Q: What does rev-vdW-DF2//r2SCAN+rVV10 give for the etch step (*N)2(*NH)SiF + HF(g) + NH3(g) → (*N)(*NH)SiF2 + *NH + NH3(g) (HF breaking the Si-N back bond (to *N), with NH3 as the proton's relay) on β-phase Si3N4(0001) with mixed surface termination, 6.0 NH2 plus 6.0 NH per nm² (1.50 nm² surface cell) (remark: not checked against measurements; a proton is already shared or passed in the adsorbed state)?
A: The E_ads of both molecules together before reaction (negative if bound) is -1.17 eV.

Task: estimate the HSE06-D3(BJ)//r2SCAN+rVV10 with a ωB97M-V cluster correction result for the etch step (*O)SiF3 + HF(g) + HF(g) → *OH + HF(g) + SiF4(g) (HF breaking the last Si-O back bond, with a second HF as the proton's relay; once the site has reacted with 2 HF) on amorphous SiO2 with 4.1 F per nm² (at the Si that starts bonded to F at 1.56, F at 1.57, F at 1.57 and O at 1.60 Å, whose 1.60 Å bond breaks, 1.45 nm² cell) (remark: not checked against measurements; one patch of a glass that a learned potential made; one site of one small amorphous model; the surface is metastable, as it has a lower form).
Answer: energy of co-adsorption of both molecules prior to reaction (exothermic negative) -0.93 eV, reaction energy ΔEr (free reactants → free products) 0.01 eV, reaction energy ΔEr (free reactants to adsorbed products, desorption excluded) -0.51 eV and total desorption energy of the two gaseous products 0.52 eV